We ran r²SCAN+U+rVV10 on MnF5 (manganese fluoride) (P2_1) and found that its bulk modulus is 16 GPa.
When Ta4GaSi (I422) is calculated with r2SCAN, the nearest neighbours (Ga–Si) is 2.54 Å and the nearest neighbours (Ta–Ga) is 2.66 Å.
When K2CdNpS4 (potassium cadmium neptunium sulfide) (P2/m) is calculated with r²SCAN+rVV10, the volume is 25.1 Å³ per atom.
We ran r2SCAN on Y2Pd3AgSi4 (yttrium palladium silver silicide) (P-4m2) and found that its width of hyperbolic range is 0.00 eV and its mean interband ε2 from 800 to 2500 nm is 25.
We ran r2SCAN on Sc3S4 (scandium sulfide) (Cmmm) and found that its reflectance (450 nm) is 27 %, its reflectance (550 nm) is 17 %, its reflectance (633 nm) is 12 % and its reflectance (650 nm) is 11 %.
When intermetallic Mg3AuGa3 (C2/m) is calculated with r2SCAN, the states at Fermi level with spin-orbit coupling is 0.26 per eV per atom.
When La2Cu4Ga3Sn (P-4m2) is calculated with r2SCAN, the shear modulus is 43.3 GPa, the Young's modulus is 112 GPa, the Poisson ratio is 0.29, the density is 7.49 g/cm³, the hydrostatic bulk modulus is 91.0 GPa and the universal anisotropy index is 0.25.
We ran r²SCAN+U on K2MnPO3F4 (P21/c) and found that its electron mass (along a) is 38 m_e.
When Cu4(NH3)(CN2)2 (P6_3mc) is calculated with r2SCAN, the shear modulus is 16.2 GPa, the Young's modulus is 43.3 GPa, the Poisson ratio is 0.34, the density is 3.90 g/cm³, the hydrostatic bulk modulus is 44.0 GPa and the universal anisotropy index is 0.64.
We ran r2SCAN on HfNi2B4 (hafnium nickel boride) (Immm) and found that its mean Bader charge (Hf) is 1.74 e, its mean Bader charge (Ni) is 0.22 e and its mean Bader charge (B) is -0.55 e.
We ran r²SCAN+rVV10 on Ba3Nb2S7 (barium niobium sulfide) (I4/mmm) and found that its mean Bader charge (Ba) is 1.52 e, its mean Bader charge (Nb) is 1.91 e and its mean Bader charge (S) is -1.20 e.
When intermetallic Rh6IrPt (P4/mmm) is calculated with r2SCAN, the volume is 14.0 Å³ per atom.
When CaY2ZrAs4 (calcium yttrium zirconium arsenide) (P2/m) is calculated with r2SCAN, the states at the Fermi level is 0.12 per eV per atom.
We ran r2SCAN on intermetallic La2AgGa10 (I4/mmm) and found that its states at the Fermi level per eV per atom of its element (La 5d) is 0.32, its states at the Fermi level per eV per atom of its element (La 4f) is 0.13, its states at the Fermi level per eV per atom of its element (Ag 4d) is 0.039, its states at the Fermi level per eV per atom of its element (Ga 4s) is 0.053 and its states at the Fermi level per eV per atom of its element (Ga 4p) is 0.16.
When ClO2 (chlorine(IV) oxide) (Pbca) is calculated with HSE06, the computed band gap is 1.46 eV.
We ran r2SCAN on intermetallic Mg4RhZn3 (P4/mmm) and found that its bulk modulus is 73 GPa.
When PaScGe2O8 (I-4m2) is calculated with r2SCAN, the hole mass (in the ab plane) is 1.3 m_e and the hole mass (along c) is 10 m_e.
When Mg7Ga (P-6m2) is calculated with r2SCAN, the interband ε2 (3 eV) is 3.6 and the interband ε2 (5 eV) is 0.65.
We ran HSE06 on MgAg2P2S6 (C2/c) and found that its computed band gap is 3.54 eV.
When Ca3MgSi2O8 (P21/c) is calculated with HSE06, the computed band gap is 6.81 eV.
When Ni2CaGeSi (I4mm) is calculated with r2SCAN (remark: metallic, and in good metals electrons carry most of the heat), the bulk over shear modulus is 1.92, the longitudinal sound speed is 5.70 km/s, the transverse sound speed is 3.16 km/s, the mean sound speed is 3.52 km/s, the Debye temperature is 418 K and the minimum lattice thermal conductivity is 1.1 W/(m K).
When intermetallic Y4Ni2Zn3 (P2/m) is calculated with r2SCAN, the elastic constant (C46) is -6.9 GPa.
We ran r2SCAN on intermetallic Cu2Zn (I4_1/amd) and found that its electrons per atom (filled shells, Cu 3d) is 9.8, its band centre from the Fermi level (filled shells, Cu 3d) is -3.27 eV, its electrons per atom (filled shells, Zn 3d) is 10 and its band centre from the Fermi level (filled shells, Zn 3d) is -7.79 eV.
We ran r2SCAN on Na3WH8 (I-42m) and found that its hole mass (in the ab plane) is 10 m_e and its hole mass (along c) is 15 m_e.